Computed values

| crystal | system | method | remark | quadrupole coupling C_Q of ¹⁷O [MHz] |
|---|---|---|---|---|
| low-density amorphous InGaZnO4 (5.53 g/cm³) | O atom (bonded to 2 Ga at 1.76 to 1.79 Å), defect-free, quenched sample 5 | LAK on r²SCAN geometries | such values missed their lab check; a learned potential made the glass | -6.12 |